Simulation summary

ScCu2N2I (space group P-6m2), neutral N vacancy defect, 24-atom cell; r2SCAN; density of states within about 0.4 eV of the Fermi level 0.456 states/eV per atom
Hf5N5O2 (space group C2/m); optB88-vdW; density of states within about 0.4 eV of the Fermi level 0.111 states/eV per atom
RhIr3O8 (space group Cmmm), Cl-on-O substitution (site 2 of 3), 1 in 16; PBE; density of states within about 0.4 eV of the Fermi level 0.490 states/eV per atom
Au3Cu5Sn8 (space group P2/m), Pb-on-Sn substitution (site 3 of 4), 1 in 16; PBEsol; density of states within about 0.4 eV of the Fermi level 0.348 states/eV per atom
ZrMoTe4 (space group P-6m2); rev-vdW-DF2; density of states within about 0.4 eV of the Fermi level 0.405 states/eV per atom
Heusler MnCo2Si (space group Fm-3m); LDA; density of states within about 0.4 eV of the Fermi level 0.526 states/eV per atom; spin polarisation near the Fermi level 21.68 %; largest spin moment on one atom 2.841 μB; vs expt.: ordered moment 3.6 μB (L21, for Mn)
tetragonal pentatantalum trisilicide; LDA; density of states within about 0.4 eV of the Fermi level 0.361 states/eV per atom
PdZn (space group R-3m); PBE; density of states within about 0.4 eV of the Fermi level 0.387 states/eV per atom
copper gallium disulfide (space group Pmn21), As-on-S substitution (next to 1 Cu and 3 Ga), 1 in 16; LDA (remark: doubtful); density of states within about 0.4 eV of the Fermi level 0.122 states/eV per atom
Hf2Ta3C5 (space group C2/m), S-on-C substitution (next to 6 Hf), 1 in 15; PW91; density of states within about 0.4 eV of the Fermi level 0.266 states/eV per atom
SnGe2 (space group P-3m1), P-on-Ge substitution (next to 4 Ge), 1 in 16; PBE+D3(BJ); density of states within about 0.4 eV of the Fermi level 0.141 states/eV per atom
Y2HfB6 (space group R-3m); PBEsol; density of states within about 0.4 eV of the Fermi level 0.265 states/eV per atom; shear modulus (Hill average) 191.0 GPa; Young's modulus (Hill average) 434.4 GPa; highest zone-centre vibration of the computed cell 749.8 cm⁻¹; energy of mixing from YB2 and HfB2 in the P6/mmm structure 32.31 meV/atom; Poisson's ratio (Hill average) 0.137